Compound & Functional & Result \\
\hline
tetragonal zirconium germanate (001) on a cubic boron arsenide (100) substrate & r2SCAN+rVV10 with HSE06 band edges & E$_{v}$(ZrGeO$_{4}$) - E$_{v}$(BAs) -4.38 eV \\
P-4m2 InGaSb2(100) [zincblende (110)] on P42/mnm SnO2(110) & r2SCAN+rVV10 with HSE06 band edges & E$_{v}$(InGaSb$_{2}$) - E$_{v}$(SnO$_{2}$) 3.07 eV; E$_{c}$(InGaSb$_{2}$) - E$_{c}$(SnO$_{2}$) 0.332 eV \\
cubic calcium sulfide (100) on a rhombohedral Ba$_{3}$As$_{2}$O$_{8}$(01$\bar{1}$2) substrate & r2SCAN+rVV10 with HSE06 band edges & E$_{v}$(CaS) - E$_{v}$(Ba$_{3}$As$_{2}$O$_{8}$) 2.89 eV; E$_{c}$(CaS) - E$_{c}$(Ba$_{3}$As$_{2}$O$_{8}$) 0.0171 eV \\
I-42d SiO2(100) on Cmc21 Sr2Nb2O7(010) & r2SCAN+rVV10 with HSE06 band edges & E$_{v}$(SiO$_{2}$) - E$_{v}$(Sr$_{2}$Nb$_{2}$O$_{7}$) -0.828 eV; E$_{c}$(SiO$_{2}$) - E$_{c}$(Sr$_{2}$Nb$_{2}$O$_{7}$) 2.95 eV \\
orthorhombic calcium titanate (010) on a cubic gallium phosphide (100) substrate, coincidence cell 2 & r2SCAN+rVV10 with HSE06 band edges & E$_{v}$(CaTiO$_{3}$) - E$_{v}$(GaP) -2.67 eV; E$_{c}$(CaTiO$_{3}$) - E$_{c}$(GaP) -0.956 eV \\
orthorhombic lead zirconate (001) on an orthorhombic Sr$_{3}$As$_{4}$(110) substrate & r2SCAN+rVV10 with HSE06 band edges & E$_{v}$(PbZrO$_{3}$) - E$_{v}$(Sr$_{3}$As$_{4}$) -2.14 eV; E$_{c}$(PbZrO$_{3}$) - E$_{c}$(Sr$_{3}$As$_{4}$) 0.263 eV \\
rhombohedral molybdenum disulfide (0001) on a tetragonal copper gallium diselenide (101) substrate & r2SCAN+rVV10 with HSE06 band edges & E$_{v}$(MoS$_{2}$) - E$_{v}$(CuGaSe$_{2}$) -0.457 eV; E$_{c}$(MoS$_{2}$) - E$_{c}$(CuGaSe$_{2}$) -0.410 eV \\
monoclinic alumina(100) on a titanium dioxide (100) [P4$_{2}$/mnm] substrate & r2SCAN+rVV10 with HSE06 band edges & E$_{v}$(Al$_{2}$O$_{3}$) - E$_{v}$(TiO$_{2}$) -0.0346 eV; E$_{c}$(Al$_{2}$O$_{3}$) - E$_{c}$(TiO$_{2}$) 3.23 eV \\